Simulation summary

formula; symmetry; system; theory; remark; result
TiGe2O6; P-31m; -; DFT (PBEsol); -; calculated lowest direct bandgap 2.530 eV
germanium diselenide; I4/mcm; -; DFT (PBEsol); doubtful: differences from other cells or methods may come from unequal k-meshes, smearings or other settings; lowest optical-branch frequency at the BZ center (negative for an imaginary mode) -71.12 1/cm
H4GeNCl3; R3; under an applied pressure of 1 GPa; PBEsol+D3(BJ); -; volume per atom 15.2 Å^3/atom
AuInSn2; P4mm; -; DFT-LDA; -; calculated energy gap 0.00 eV